{"compound": "[Ru(CH3N5)(OH)(H2O)4]2+ (solvent: water)", "system": "octahedral, doublet, ligand bound by 1 ring N, protonated at ring N; ligand, in any protonation state: 5-aminotetrazolate", "method": "ωB97M-V/SMD//B3LYP-D4 with no outer waters", "IAO-derived charge on the ruthenium atom [e]": 1.31, "intrinsic atomic orbital charge on the 5-aminotetrazolate ligand [e]": 0.34, "hydroxo ligand charge q(OH) from IAO population analysis [e]": -0.44, "mean q_IAO per H₂O ligand [e]": 0.20, "highest IAO charge on any H atom [e]": 0.448, "spin population on Ru": 0.83}
{"compound": "O vacancy with added N near the amorphous HfO2/amorphous In2O3 interface", "system": "a-HfO2 side of interface 1, d = 5.4 Å", "method": "HSE06", "remark": "one site in one model; a nearby site is lower; a lower state of another sort isn't counted; a lower structure may be missing; includes a wider rearrangement of the stack; not checked against measurements", "binding energy with respect to atomic N (positive = exothermic binding), q = +2 → +2 [eV]": 2.87}